DFT results

At the PBEsol on HSE06 geometries level, a Hf substitutional on Y next to a Zr substitutional on Y in bixbyite O3Y2 (charge +1, spin 1/2, on the Y site with 6 O at a mean 2.28 Å and the Y site with 6 O at a mean 2.28 Å, about C1 symmetry, nucleus: Y with 6 O at 2.23 to 2.44 Å, 3.82 Å from the atom with the most spin) (remark: hardly checked against measurements for such a metal; the isotropic part lacks core polarization) shows an isotropic HFCC of ⁸⁹Y of -22.6 MHz and a ⁸⁹Y uniaxial hyperfine constant (A∥ − a_iso)/2 of -2.42 MHz.

At the PBEsol on HSE06 geometries level, an O substitutional on N next to an Y substitutional on Al in w-AlN (charge 0, spin 1/2, about C1 symmetry, nucleus: Y with 4 N at 2.14 to 2.92 Å and 1 O at 2.22 Å, part of the defect, 2.99 Å from the atom with the most spin) (remark: this charge is never the stable one; the isotropic part lacks core polarization) shows an isotropic HFCC of ⁸⁹Y of -69.2 MHz and a ⁸⁹Y uniaxial hyperfine constant (A∥ − a_iso)/2 of -9.51 MHz.

At the DD-PBE0 on HSE06 geometries level, F on O's site next to Y on Hf's site in HfO2 (Pca21) (charge -1, spin 1/2, on the O site with 3 Hf at a mean 2.10 Å, about C1 symmetry, nucleus: Y with 7 O at 2.14 to 2.91 Å and 1 F at 2.36 Å, part of the defect, 3.88 Å from the atom with the most spin) (remark: hardly checked against measurements for such a metal; this charge is never the stable one; the electron may be partly the host's own; the isotropic part lacks core polarization) shows an isotropic HFCC of ⁸⁹Y of -0.28 MHz and a ⁸⁹Y uniaxial hyperfine constant (A∥ − a_iso)/2 of -0.10 MHz.